DFT results

corundum (Al2O3), vacancy–fluorine complex (VO–FO), charge 0, spin 1/2, about C1 symmetry, nucleus: Al with 3 O at 1.87 to 2.05 Å, with the most spin | PBEsol on HSE06 geometries | quadrupole coupling eQVzz/h of ²⁷Al: -11.6 MHz | net spin on the atom (in its Voronoi cell): 0.241 electrons